Computed values

unsupported 5-cation-layer ZrO2 (111) slab cleaved from the centrosymmetric orthorhombic Pbcn phase, indexed on a 5.0 × 5.6 × 5.2 Å cell, in-plane lattice relaxed, with areas as cut, bare by r2SCAN+rVV10 (remark: not checked against measurements; the Pbcn crystal isn't quite a minimum; the film left that phase as it relaxed, and what it became depends on the search; the k-mesh can miss a band edge) => ionization energy averaged over both surfaces 7.16 eV, average electron affinity (EA) of the top and bottom surfaces 2.71 eV, computed bandgap (counting any surface states) 4.45 eV
unsupported (010) nanosheet comprising 6 cationic layers of orthorhombic Pca21-HfO2, polar axis c, with 2 HF taken up on each face per 26 Å² cell by one-shot HSE06 on r2SCAN+rVV10 orbitals and geometries (remark: not checked against measurements; sensitive to the arrangement of H; the k-mesh can miss a band edge) => ionization energy averaged over both surfaces 8.68 eV, average electron affinity (EA) of the top and bottom surfaces 2.35 eV, computed bandgap (counting any surface states) 6.33 eV
substrate-free Hf0.5Zr0.5O2 film 8 cation layers thick, cut parallel to the (100) plane of the antipolar Pbca crystal, indexed on a 10.0 × 5.2 × 5.1 Å cell, Hf and Zr in alternate planes, bare by r2SCAN+rVV10 (remark: not checked against measurements; the k-mesh can miss a band edge) => ionization energy averaged over both surfaces 7.40 eV, average electron affinity (EA) of the top and bottom surfaces 3.28 eV, computed bandgap (counting any surface states) 4.12 eV